Relaxed structures from a DFT study of S on P's site at the In core of the 30° Shockley partial in InP (F-43m)

They can include metastable forms and reference structures, such as a clean host or a free molecule. Learned potentials proposed many of the starting structures, and made any amorphous part.

The defect in the perfect supercell (In288P287S, charge -1), relaxed in r2SCAN:
576
Lattice="21.7031 -20.4618 0 21.7031 20.4618 0 0 0 16.707" pbc="T T T"
P 21.702 -17.903 0
In 24.115 -17.051 0
P 16.88 -14.49 0
P 24.113 -14.493 0
In 19.292 -13.638 0
In 26.525 -13.642 0
P 12.057 -11.081 0
P 19.291 -11.081 0
P 26.524 -11.084 0
In 14.468 -10.228 0
In 21.702 -10.229 0
In 28.934 -10.235 0.002
P 14.468 -7.671 0
P 21.701 -7.672 0
P 28.932 -7.675 0
In 9.646 -6.819 0
In 16.879 -6.818 0
In 24.111 -6.82 0
In 31.34 -6.832 0.014
P 9.646 -4.261 0
P 16.879 -4.261 0
P 24.112 -4.262 0
P 38.576 -4.271 0.01
In 4.824 -3.409 0
In 12.057 -3.409 0
In 19.29 -3.409 0
In 26.52 -3.408 0.001
P 4.823 -0.852 0
P 12.057 -0.851 0
P 19.291 -0.851 0
P 26.522 -0.851 0
P 40.993 -0.852 0
In 0.003 0.002 0
In 7.235 0.001 0
In 14.468 0 0
In 21.701 0.001 0
In 28.929 0.007 0.004
In 36.18 0.014 0.015
P 7.234 2.559 0
P 14.468 2.559 0
P 21.703 2.559 0
P 28.936 2.562 0
P 36.172 2.565 0
In 9.646 3.41 0
In 16.88 3.41 0
In 24.113 3.412 0.001
In 31.345 3.416 0.002
In 38.586 3.417 0.002
P 9.645 5.969 0
P 16.881 5.969 0
P 24.115 5.969 0
P 31.349 5.971 0
In 12.057 6.818 0
In 19.293 6.818 0
In 26.526 6.822 0
In 33.76 6.825 0
P 12.056 9.38 0
P 19.295 9.377 0.001
P 26.527 9.379 0
In 14.469 10.224 -0.001
In 21.707 10.229 0
In 28.938 10.233 0
P 14.475 12.799 0.01
P 21.706 12.788 0
P 28.938 12.79 0
In 24.119 13.642 0
P 24.114 16.199 0
In 19.299 17.055 0
In 33.717 -3.378 0.074
In 20.5 -17.047 2.089
P 20.497 -14.491 2.088
P 27.73 -14.494 2.088
In 15.675 -13.637 2.089
In 22.909 -13.64 2.088
P 15.674 -11.08 2.088
P 22.907 -11.082 2.088
P 30.14 -11.086 2.089
In 10.851 -10.228 2.088
In 18.085 -10.228 2.088
In 25.318 -10.231 2.089
P 10.851 -7.671 2.088
P 18.085 -7.671 2.088
P 25.318 -7.673 2.088
P 32.55 -7.679 2.094
In 13.263 -6.818 2.088
In 20.496 -6.819 2.088
In 27.726 -6.822 2.091
In 34.956 -6.832 2.1
P 6.028 -4.262 2.088
P 13.262 -4.261 2.088
P 20.496 -4.261 2.088
P 27.732 -4.264 2.086
P 34.979 -4.271 2.088
In 8.44 -3.409 2.088
In 15.674 -3.409 2.088
In 22.907 -3.409 2.089
In 30.139 -3.407 2.093
In 37.386 -3.396 2.101
P 1.205 -0.852 2.088
P 8.44 -0.852 2.088
P 15.674 -0.851 2.088
P 22.907 -0.852 2.089
P 30.144 -0.852 2.087
P 37.382 -0.845 2.095
In 3.618 0.001 2.088
In 10.851 0 2.088
In 18.085 0.001 2.089
In 25.317 0.002 2.09
In 32.551 0.005 2.093
In 39.797 0.008 2.091
P 3.616 2.558 2.088
P 10.851 2.559 2.088
P 18.085 2.559 2.088
P 25.32 2.559 2.089
P 32.556 2.559 2.086
P 39.79 2.563 2.089
In 6.028 3.41 2.088
In 13.262 3.409 2.088
In 20.497 3.41 2.089
In 27.729 3.414 2.09
In 34.966 3.417 2.091
P 13.263 5.969 2.088
P 20.498 5.968 2.089
P 27.732 5.97 2.089
P 34.966 5.972 2.088
In 8.438 6.817 2.089
In 15.674 6.82 2.087
In 22.91 6.82 2.089
In 30.143 6.824 2.089
P 15.675 9.382 2.088
P 22.91 9.378 2.088
P 30.144 9.38 2.088
In 10.848 10.221 2.092
In 18.089 10.227 2.088
In 25.322 10.231 2.088
P 18.089 12.787 2.091
P 25.322 12.789 2.088
In 20.503 13.64 2.088
In 27.733 13.642 2.088
P 20.495 16.198 2.088
In 22.91 17.053 2.087
P 21.704 -17.902 4.177
In 24.116 -17.05 4.177
P 16.88 -14.49 4.177
P 24.113 -14.493 4.177
In 19.292 -13.638 4.177
In 26.525 -13.642 4.177
P 12.057 -11.081 4.177
P 19.291 -11.081 4.177
P 26.524 -11.084 4.177
In 14.468 -10.228 4.177
In 21.702 -10.229 4.177
In 28.934 -10.234 4.178
P 14.468 -7.671 4.177
P 21.701 -7.672 4.177
P 28.934 -7.675 4.178
In 9.646 -6.819 4.177
In 16.879 -6.818 4.177
In 24.112 -6.82 4.177
In 31.342 -6.823 4.182
P 9.645 -4.261 4.177
P 16.88 -4.261 4.177
P 24.115 -4.262 4.176
P 31.35 -4.264 4.176
P 38.587 -4.263 4.179
In 4.824 -3.409 4.176
In 12.057 -3.409 4.177
In 19.291 -3.409 4.177
In 26.525 -3.409 4.177
In 33.757 -3.407 4.182
P 4.823 -0.852 4.176
P 12.057 -0.851 4.177
P 19.291 -0.851 4.177
P 26.526 -0.852 4.176
P 33.763 -0.852 4.176
P 40.997 -0.85 4.178
In 0.004 0.003 4.177
In 7.235 0 4.177
In 14.468 0.001 4.177
In 21.702 0.001 4.178
In 28.935 0.002 4.178
In 36.172 0.009 4.183
P 7.234 2.558 4.177
P 14.468 2.559 4.176
P 21.703 2.559 4.177
P 28.938 2.558 4.176
P 36.173 2.563 4.177
In 9.645 3.409 4.177
In 16.88 3.411 4.176
In 24.113 3.411 4.177
In 31.348 3.412 4.177
In 38.585 3.416 4.178
P 9.645 5.967 4.177
P 16.88 5.97 4.176
P 24.115 5.969 4.177
P 31.35 5.969 4.176
In 12.056 6.816 4.177
In 19.292 6.819 4.177
In 26.526 6.822 4.177
In 33.76 6.825 4.177
P 12.057 9.376 4.178
P 19.293 9.378 4.177
P 26.527 9.379 4.177
In 14.468 10.226 4.178
In 21.706 10.23 4.177
In 28.938 10.233 4.177
P 14.471 12.787 4.179
P 21.705 12.789 4.177
P 28.938 12.79 4.177
In 16.883 13.64 4.178
In 24.117 13.642 4.177
P 24.114 16.2 4.176
In 19.297 17.055 4.178
In 20.5 -17.048 6.265
P 20.497 -14.491 6.265
P 27.73 -14.494 6.265
In 15.675 -13.637 6.265
In 22.909 -13.64 6.265
P 15.674 -11.08 6.265
P 22.907 -11.082 6.265
P 30.141 -11.085 6.265
In 10.851 -10.228 6.265
In 18.085 -10.228 6.265
In 25.318 -10.231 6.265
P 10.851 -7.671 6.265
P 18.085 -7.671 6.265
P 25.317 -7.673 6.265
P 32.554 -7.676 6.265
In 13.263 -6.818 6.265
In 20.496 -6.819 6.265
In 27.726 -6.821 6.265
In 34.963 -6.824 6.265
P 6.028 -4.262 6.265
P 13.262 -4.261 6.265
P 20.497 -4.261 6.265
P 27.732 -4.263 6.265
P 34.97 -4.265 6.265
In 8.44 -3.409 6.265
In 15.674 -3.409 6.265
In 22.908 -3.409 6.265
In 30.14 -3.408 6.265
In 37.38 -3.405 6.265
P 1.207 -0.852 6.265
P 8.44 -0.852 6.265
P 15.674 -0.851 6.265
P 22.909 -0.852 6.265
P 30.144 -0.852 6.265
P 37.38 -0.85 6.265
In 3.619 0.001 6.265
In 10.851 0 6.265
In 18.085 0.001 6.265
In 25.319 0.001 6.265
In 32.552 0.003 6.265
In 39.793 0.006 6.265
P 3.617 2.559 6.265
P 10.851 2.558 6.265
P 18.085 2.56 6.265
P 25.32 2.558 6.265
P 32.556 2.559 6.265
P 39.79 2.562 6.265
In 6.029 3.41 6.265
In 13.262 3.408 6.265
In 20.497 3.411 6.265
In 27.731 3.412 6.265
In 34.965 3.417 6.265
P 13.263 5.967 6.265
P 20.498 5.969 6.265
P 27.732 5.969 6.265
P 34.966 5.972 6.265
In 8.438 6.818 6.265
In 15.674 6.818 6.265
In 22.909 6.821 6.265
In 30.143 6.822 6.265
P 15.675 9.378 6.265
P 22.91 9.379 6.265
P 30.144 9.379 6.265
In 10.848 10.226 6.265
In 18.087 10.229 6.265
In 25.322 10.232 6.265
P 18.088 12.788 6.264
P 25.321 12.789 6.265
In 20.501 13.641 6.265
In 27.733 13.643 6.265
P 20.499 16.199 6.265
In 22.912 17.053 6.265
In 31.342 -6.823 8.348
P 38.587 -4.263 8.35
In 33.757 -3.407 8.348
In 36.172 0.009 8.348
P 21.704 -17.902 8.353
In 24.116 -17.05 8.353
P 16.88 -14.49 8.353
P 24.114 -14.493 8.353
In 19.292 -13.638 8.353
In 26.525 -13.642 8.353
P 12.057 -11.081 8.353
P 19.291 -11.081 8.353
P 26.524 -11.084 8.353
In 14.468 -10.228 8.353
In 21.702 -10.229 8.353
In 28.934 -10.234 8.352
P 14.468 -7.671 8.353
P 21.701 -7.672 8.354
P 28.934 -7.675 8.353
In 9.646 -6.819 8.353
In 16.879 -6.818 8.354
In 24.111 -6.82 8.353
P 9.645 -4.261 8.353
P 16.88 -4.261 8.353
P 24.115 -4.262 8.354
P 31.35 -4.264 8.354
In 4.823 -3.409 8.354
In 12.057 -3.409 8.353
In 19.291 -3.409 8.353
In 26.525 -3.409 8.354
P 4.822 -0.852 8.354
P 12.057 -0.851 8.354
P 19.291 -0.851 8.353
P 26.526 -0.852 8.354
P 33.763 -0.852 8.354
P 40.997 -0.85 8.352
In 0.004 0.003 8.353
In 7.235 0 8.354
In 14.468 0 8.354
In 21.702 0.001 8.353
In 28.935 0.002 8.353
P 7.234 2.558 8.354
P 14.468 2.559 8.354
P 21.703 2.559 8.353
P 28.938 2.558 8.354
P 36.173 2.563 8.352
In 9.645 3.409 8.354
In 16.879 3.411 8.354
In 24.113 3.411 8.353
In 31.348 3.412 8.354
In 38.585 3.416 8.352
P 9.645 5.967 8.353
P 16.88 5.97 8.354
P 24.115 5.969 8.353
P 31.35 5.969 8.354
In 12.056 6.816 8.353
In 19.292 6.819 8.353
In 26.526 6.822 8.353
In 33.76 6.825 8.353
P 12.057 9.376 8.352
P 19.293 9.378 8.352
P 26.527 9.379 8.353
In 14.468 10.226 8.352
In 21.705 10.23 8.353
In 28.938 10.233 8.353
P 14.471 12.787 8.35
P 21.705 12.789 8.352
P 28.938 12.79 8.353
In 16.883 13.64 8.351
In 24.117 13.642 8.353
P 24.114 16.2 8.354
In 19.297 17.055 8.352
In 20.5 -17.047 10.441
P 20.497 -14.491 10.442
P 27.73 -14.494 10.442
In 15.675 -13.637 10.441
In 22.909 -13.64 10.442
P 15.674 -11.08 10.442
P 22.907 -11.082 10.442
P 30.14 -11.086 10.441
In 10.851 -10.228 10.442
In 18.085 -10.228 10.442
In 25.318 -10.231 10.441
P 10.851 -7.671 10.442
P 18.085 -7.671 10.442
P 25.317 -7.673 10.442
P 32.55 -7.679 10.436
In 13.263 -6.818 10.442
In 20.496 -6.819 10.442
In 27.726 -6.822 10.439
In 34.957 -6.832 10.429
P 6.028 -4.262 10.442
P 13.262 -4.261 10.442
P 20.496 -4.261 10.442
P 27.732 -4.264 10.444
P 34.98 -4.272 10.442
In 8.44 -3.409 10.442
In 15.674 -3.409 10.442
In 22.907 -3.409 10.441
In 30.139 -3.407 10.437
In 37.386 -3.396 10.428
P 1.205 -0.852 10.442
P 8.44 -0.852 10.442
P 15.674 -0.851 10.442
P 22.907 -0.852 10.442
P 30.144 -0.852 10.444
P 37.382 -0.845 10.435
In 3.618 0.001 10.442
In 10.851 0 10.442
In 18.085 0.001 10.442
In 25.317 0.002 10.441
In 32.551 0.004 10.437
In 39.797 0.008 10.438
P 3.616 2.558 10.442
P 10.851 2.559 10.442
P 18.085 2.559 10.442
P 25.32 2.559 10.441
P 32.556 2.559 10.444
P 39.79 2.563 10.441
In 6.028 3.41 10.442
In 13.262 3.409 10.442
In 20.497 3.41 10.441
In 27.729 3.414 10.44
In 34.966 3.417 10.439
P 13.263 5.969 10.442
P 20.498 5.968 10.441
P 27.732 5.97 10.441
P 34.966 5.972 10.442
In 8.438 6.817 10.441
In 15.674 6.82 10.443
In 22.91 6.82 10.441
In 30.143 6.824 10.441
P 15.675 9.382 10.442
P 22.91 9.378 10.441
P 30.144 9.38 10.441
In 10.848 10.221 10.438
In 18.089 10.227 10.441
In 25.322 10.231 10.441
P 18.089 12.787 10.438
P 25.322 12.789 10.441
In 20.503 13.64 10.441
In 27.733 13.643 10.441
P 20.495 16.198 10.442
In 22.91 17.053 10.443
P 21.702 -17.903 12.53
In 24.115 -17.051 12.53
P 16.88 -14.49 12.53
P 24.113 -14.493 12.53
In 19.292 -13.638 12.53
In 26.525 -13.642 12.53
P 12.057 -11.081 12.53
P 19.291 -11.081 12.53
P 26.523 -11.084 12.53
In 14.468 -10.228 12.53
In 21.702 -10.229 12.53
In 28.934 -10.235 12.529
P 14.468 -7.671 12.53
P 21.701 -7.672 12.53
P 28.932 -7.675 12.53
In 9.646 -6.819 12.53
In 16.879 -6.818 12.53
In 24.111 -6.82 12.53
In 31.34 -6.832 12.516
P 9.646 -4.261 12.53
P 16.879 -4.261 12.53
P 24.112 -4.262 12.53
P 31.343 -4.272 12.542
P 38.576 -4.272 12.519
In 4.824 -3.409 12.53
In 12.057 -3.409 12.53
In 19.29 -3.409 12.53
In 26.52 -3.408 12.529
In 33.717 -3.378 12.455
P 4.823 -0.852 12.53
P 12.057 -0.851 12.53
P 19.291 -0.851 12.53
P 26.523 -0.851 12.53
P 40.993 -0.852 12.53
P 33.767 -0.842 12.543
In 0.003 0.002 12.53
In 7.235 0.001 12.53
In 14.468 0 12.53
In 21.701 0.001 12.53
In 28.929 0.007 12.526
In 36.181 0.015 12.515
P 7.234 2.559 12.53
P 14.468 2.559 12.53
P 21.703 2.559 12.53
P 28.936 2.562 12.53
P 36.172 2.565 12.53
In 9.646 3.41 12.53
In 16.88 3.41 12.53
In 24.113 3.412 12.53
In 31.345 3.416 12.529
In 38.587 3.417 12.528
P 9.645 5.969 12.53
P 16.881 5.969 12.53
P 24.115 5.969 12.53
P 31.349 5.971 12.53
In 12.057 6.818 12.53
In 19.293 6.818 12.53
In 26.526 6.822 12.53
In 33.76 6.825 12.53
P 12.057 9.38 12.53
P 19.295 9.377 12.529
P 26.527 9.379 12.53
In 14.469 10.224 12.53
In 21.707 10.229 12.53
In 28.938 10.233 12.53
P 14.475 12.799 12.519
P 21.707 12.788 12.529
P 28.938 12.79 12.53
In 16.898 13.63 12.531
In 24.119 13.642 12.53
P 24.114 16.199 12.53
In 19.298 17.055 12.53
In 20.498 -17.05 14.619
P 20.496 -14.493 14.619
P 27.732 -14.492 14.619
In 15.675 -13.637 14.618
In 22.908 -13.641 14.619
P 15.674 -11.08 14.618
P 22.907 -11.083 14.619
P 30.142 -11.08 14.619
In 10.851 -10.228 14.618
In 18.085 -10.228 14.618
In 25.318 -10.231 14.619
P 10.851 -7.671 14.618
P 18.085 -7.671 14.619
P 25.318 -7.673 14.619
P 32.542 -7.663 14.619
In 34.966 -6.91 14.618
In 13.263 -6.818 14.618
In 20.496 -6.819 14.619
In 27.726 -6.821 14.619
P 6.029 -4.262 14.619
P 13.263 -4.261 14.618
P 20.496 -4.261 14.618
P 27.726 -4.263 14.618
S 34.966 -4.261 14.619
In 8.441 -3.409 14.619
In 15.674 -3.409 14.619
In 22.906 -3.409 14.618
In 30.125 -3.397 14.619
In 37.464 -3.378 14.618
P 1.206 -0.852 14.618
P 8.44 -0.851 14.619
P 15.674 -0.851 14.619
P 22.907 -0.851 14.619
P 30.134 -0.845 14.619
P 37.364 -0.842 14.618
In 3.619 0.002 14.618
In 10.851 0 14.619
In 18.085 0.001 14.619
In 25.316 0.003 14.619
In 32.536 0.014 14.619
In 39.795 0.005 14.618
P 3.617 2.559 14.618
P 10.851 2.559 14.619
P 18.086 2.559 14.618
P 25.319 2.56 14.618
P 32.554 2.565 14.619
P 39.786 2.559 14.619
In 6.029 3.411 14.618
In 13.263 3.409 14.619
In 20.497 3.41 14.619
In 27.728 3.414 14.619
In 34.966 3.417 14.618
P 13.263 5.969 14.619
P 20.498 5.968 14.618
P 27.732 5.97 14.618
P 34.966 5.972 14.618
In 8.44 6.82 14.618
In 15.675 6.818 14.618
In 22.91 6.82 14.618
In 30.142 6.824 14.619
P 15.676 9.381 14.618
P 22.911 9.378 14.618
P 30.143 9.381 14.618
In 10.851 10.224 14.618
In 18.092 10.222 14.618
In 25.323 10.231 14.618
P 18.095 12.783 14.618
P 25.322 12.789 14.618
In 20.508 13.64 14.618
In 27.734 13.643 14.618
P 20.496 16.198 14.618
In 22.912 17.053 14.618
P 31.343 -4.272 16.695
P 33.767 -0.842 16.695
In 16.897 13.63 16.705
